clean monoclinic HfO2(-111) slab, surface O atom (bonded to 2 Hf, and to Si of the adsorbate; 0.1 Å above the adsorbate-free surface's top heavy atom) beside reacted SiMeCl3 (split into CH3Cl2Si (on Hf and O) and Cl (on Hf)), coverage 0.76 per nm²; PBEsol ΔSCF on r2SCAN+rVV10 geometries (remark: its lab check passed, but had no case like this; other products may be lower); core-level O 1s binding energy (from the vacuum level of the adsorbate-free surface, calibrated to one measured line) 536.94 eV; core-level O 1s binding-energy shift (relative to the substrate's own line) 1.29 eV